Computed values

Q: What does DFT-r2SCAN give for tungsten monocarbide (space group P-6m2, hexagonal) (WC structure, strained along the (11-20) normal, in-plane lattice vectors fixed)?
A: The strain energy (at 36% tensile strain) is 1416.3 meV/atom.

Task: estimate the DFT-r2SCAN result for gallia (space group R-3c, rhombohedral) (corundum phase, relaxed shear deformation on the (0001) plane in the [-1100] direction).
Answer: strain energy (at 1.4% shear strain) 0.5 meV/atom, strain energy (at 3.5% shear strain) 3.2 meV/atom, strain energy (at 7% shear strain) 12.7 meV/atom, strain energy (at 10.5% shear strain) 27.9 meV/atom and strain energy (at 14% shear strain) 48.6 meV/atom

Task: estimate the DFT-r2SCAN result for indium(III) phosphide (space group P6_3mc, hexagonal) (wurtzite, (10-10)[-12-10] shear, all other stress components relaxed).
Answer: strain energy (at 1.4% shear strain) 0.5 meV/atom, strain energy (at 3.5% shear strain) 3.3 meV/atom, strain energy (at 7% shear strain) 13.1 meV/atom, strain energy (at 10.5% shear strain) 29.0 meV/atom, strain energy (at 14% shear strain) 50.4 meV/atom and strain energy (at 17.5% shear strain) 76.1 meV/atom

Q: What does DFT-r2SCAN give for a periodically ordered alloy containing 1 Si_N per 8 N lattice sites in titanium mononitride (space group Fm-3m, cubic) (neutral Ti8N7Si cell of symmetry Fm-3m, in tension along [100], other stresses relaxed)?
A: The strain energy (at 1% tensile strain) is 1.5 meV/atom, the strain energy (at 2.5% tensile strain) is 8.8 meV/atom, the strain energy (at 5% tensile strain) is 31.8 meV/atom, the strain energy (at 7.5% tensile strain) is 64.9 meV/atom, the strain energy (at 10% tensile strain) is 104.8 meV/atom and the strain energy (at 12.5% tensile strain) is 148.4 meV/atom.

Task: estimate the DFT-r2SCAN result for ZnO (space group P63mc) (wurtzite structure, in tension along [2-1-13], other stresses relaxed).
Answer: strain energy (at 15% tensile strain) 92.8 meV/atom, strain energy (at 17.5% tensile strain) 123.2 meV/atom, strain energy (at 19% tensile strain) 143.0 meV/atom, strain energy (at 19.6% tensile strain) 149.7 meV/atom, strain energy (at 20% tensile strain) 155.0 meV/atom and strain energy (at 20.3% tensile strain) 158.9 meV/atom

Task: estimate the DFT-r2SCAN result for titanium disilicide (space group Cmcm, orthorhombic) (C49 structure with a < c < b, stretched along [001] under uniaxial stress).
Answer: strain energy (at 1% tensile strain) 1.2 meV/atom, strain energy (at 2.5% tensile strain) 7.6 meV/atom, strain energy (at 5% tensile strain) 29.5 meV/atom, strain energy (at 7.5% tensile strain) 63.7 meV/atom, strain energy (at 10% tensile strain) 106.6 meV/atom and strain energy (at 12.5% tensile strain) 155.0 meV/atom